First-principles data

Task: estimate the r²SCAN result for rhombohedral Mg$_2$GeSiO$_6$ [R3].
Answer: calculated energy band gap 5.64 eV

Task: estimate the r²SCAN result for trigonal TiSiC$_2$ [P3m1].
Answer: calculated energy band gap 1.19 eV